Simulation summary

formula & symmetry & case & functional & result \\
\hline
tetragonal Ba4SrSn5O15 (barium strontium tin oxide) & P4/mmm & (001) slab, top layer SnO2, then BaO, SnO2, BaO, SnO2 and SrO, from the bulk band edges & HSE & electron affinity 3.92 eV \\
tetragonal SnZn2SiAs4 & I-4 & P(Si), defect formation energy minimized over growth conditions & r2SCAN with HSE06 band edges & formation energy at the VBM for charge state +1 0.37 eV; formation energy at the VBM for charge state 0 1.49 eV; formation energy at the VBM for charge state -1 2.85 eV; formation energy at the VBM for charge state -2 4.66 eV \\
monoclinic MgSiAsP & Cc & - & r²SCAN & energy above the ground-state hull 2 meV per atom; cohesive energy per atom 3.63 eV atom⁻¹; D_calc 2.98 g/cc \\
GaN (gallium nitride) & - & Mn(Ga)–Li(i) & HSE & defect magnetic moment μ in the q = +2 state 3 Bohr magnetons; defect magnetic moment μ in the q = +1 state 4 Bohr magnetons; defect magnetic moment μ in the q = 0 state 5 Bohr magnetons \\